compound	system	method	remark	lower bound on log10 of the uptake rate on chlorine-terminated silicon relative to SiOCH at 250 °C	lower bound on log10 of the uptake rate on chlorine-terminated silicon relative to SiOCH at 350 °C	upper bound of log₁₀ of the uptake rate on chlorine-terminated silicon relative to SiOCH at 250 °C	upper bound of log₁₀ of the uptake rate on chlorine-terminated silicon relative to SiOCH at 350 °C
Si(100)-(2×1), with one Cl on each dimer atom versus methylated amorphous SiO2 (a model of SiOCH), with 2.8 Si-CH3 and 1.4 OH per nm²	initial uptake of tricarbonyl(2,3-dimethylbutadiene)ruthenium with no inhibitor, precursor at 10 Pa	transition-state theory on HSE06-D3(BJ)//r2SCAN+rVV10 (no better than guessing on published processes)	r2SCAN+rVV10 missed its lab check on sticking probabilities; first steps on ideal surfaces, not a film's selectivity; one patch of a glass that a learned potential made; the limits are for a further step that takes 1 s or no time; the slab may have a lower form; this approach missed its lab check on selectivity; uptake on Cl-terminated Si may be too low; uptake on SiOCH may be too low	-4.7	-3.5	-2.5	-0.6